Within LDA on r²SCAN+rVV10 geometries, a short-circuited TiN(111)/Hf₀.₅Zr₀.₅O₂(001)/TiN(111) capacitor with a polar Pca2_1 film and Ti-terminated electrodes (8 cation planes thick, ordered alloy, rock-salt TiN strained to fit the film, abrupt single-domain model, polarization counted from cubic fluorite, polarized from bottom to top, with one added H atom between cation planes 1 and 2 from the bottom, one per 79 Å², neutral cell) (remark: not checked against measurements; the defect may be spread over several sites; the film became distorted at an interface) is found to have a formation energy of the added H (relative to H2 at 0 K, uncorrected) of -0.01 eV.